Simulation summary

- RuNiCuAl2 (I4mm), (100) surface, 5.9 Å film: r²SCAN N(E) within ~0.2 eV of E$_F$ 0.694 states/eV per atom
- Cd$_3$Zn$_3$S$_4$Se$_2$ (#1), V$_{Cd}$[0] (next to 2 S and 2 Se), 36-atom supercell: DSH calculated max. energy gap near E$_F$ 1.626 eV, total magnetic moment per cell 1.999 μB, maximum site-projected spin moment 0.463 μB
- ordered Hf$_{0.5}$Ti$_{1.5}$Pd$_2$InSb (#5): r²SCAN volume per atom 20.0 Å³/atom
- HfSeTe (#6), 2D slab, 2 ML: HSE12s (remark: doubtful) calculated electronic band gap 0.35 eV
- monocalcium dialuminate (#15), Lu$_{Ca}$, 1 of 4 replaced: HSE06 calculated max. energy gap near E$_F$ 5.540 eV, calculated HOMO-LUMO gap 0.000 eV
- TiAu$_2$Sn (#123), Ti$_{Sn}$[0], supercell size: 32 atoms, reference: pure elements: OFR2 (remark: doubtful: it includes the strain energy of another functional's geometry) defect formation enthalpy ΔH$_f$ -0.24 eV
- Pd$_3$PtZnCd (#139): HSEsol calculated electronic band gap 0.00 eV
- ordered CuIn$_{0.5}$Al$_{0.5}$S$_{0.5}$Se$_{1.5}$ (#1), V$_{S}$[0], 40-atom supercell: r²SCAN mean radial shift ⟨Δr⟩ of the defect's first neighbours (negative if inward) -0.209 angstrom, maximum host-atom displacement 0.684 angstrom
- (11$\bar{2}$0)-oriented RbIrPoO$_6$ surface (#149), 5.5 Å slab: HSE06 (remark: doubtful: the cell may not be fully relaxed) specific surface energy 0.25 J m-2
- In7N3P3As (Cm), Zn substituting for In (site 3 of 7), 1 in 14: PBEsol (remark: doubtful: it relaxed to a cell whose proportions differ from the given one's by over 8%) N(E) within ~0.4 eV of E$_F$ 0.120 states/eV per atom
- (010)-oriented HfPTe surface (#71), 11.1 Å slab: LDA (remark: doubtful) work function 5.09 eV
- CrFeIr$_2$ (#25), V$_{Cr}$[0], 32-atom supercell: PBEsol (remark: doubtful: the cells may be in different spin or electronic states, so their differences needn't come from the stated change) N(E) within ~0.4 eV of E$_F$ 0.934 states/eV per atom